Computed values

crystal  case  method  largest F-Ir-N angle [degrees]
gaseous IrF3(NH2)⁻  triplet, anion of: amidotrifluoroiridium  ωB97X-D3(BJ)  180